First-principles data

Within r2SCAN+rVV10, the (100) face of VSiSb (space group P4/nmm, No. 129) (t_film = 3.5 Å) is found to have an electron affinity of 4.55 eV.

A Br-for-Se substitution (BrSe) (next to 1 Mo and 2 Re) in a sheet of TaMoReSe6 (sublattice concentration 1/18) was studied in r2SCAN+D3(BJ) (remark: doubtful), where its electron affinity equals 4.11 eV.